First-principles data

Q: What does PBEsol give for the B_O defect in Ni3O4 (I41/amd) (1/16 substitution) (remark: doubtful)?
A: The cell parameter along the c axis is 8.060 Å and the ΔV_atom/V_atom is 3.292 %.